DFT results

We ran rev-vdW-DF2 on the reaction TiCl* + H* → Ti* + HCl* on Si-terminated C49-TiSi2(021) (axes a < c < b) (remark: this method puts whole depositions too far uphill) and found that its Δ_rE for separately adsorbed species is 2.34 eV.
When the reaction MoF6 → MoF6* (between the inhibitors) at a full inhibitor layer of aniline (bound by aniline → C6H6N* + ½ H2; 4.5 per nm²), less one molecule per cell, on bare TiN(100) surface (1.78 nm² cell) is calculated with rev-vdW-DF2//r2SCAN+rVV10 (remark: not checked against measurements), the reaction energy before product desorption, relative to the separated reactants is -3.46 eV.
We ran optB88-vdW//rev-vdW-DF2 on ring opening of adsorbed cyclo[C(O)CCHCHCCHCHCH2] to CCHCHCCHCHCH2CO* on Rh(211) (remark: not checked against measurements) and found that its Δ_rE for separately adsorbed species is -1.05 eV.
When the reaction Al(iPr-amd)Cl2* → Al(iPr-amd)Cl* + Cl* on Al-terminated θ-CuAl2(001) (iPr-amd: N,N'-diisopropylacetamidinate) is calculated with rev-vdW-DF2 (remark: this method puts whole depositions too far uphill), the Δ_rE for separately adsorbed species is -0.19 eV.